First-principles data

Task: estimate the r2SCAN result for lanthanum oxide (La2O3) [P-3m1, #164] (A-type structure, in shear on (11-20) along [0001], other stresses relaxed) (remark: the indices depend on the axes' setting, which may be turned 180° about c from the usual one).
Answer: distance between the La-O neighbours that the load stretches most (at 36.8% shear strain) 4.127 Å and distance between the La-O neighbours that the load stretches most (at 38.5% shear strain) 4.195 Å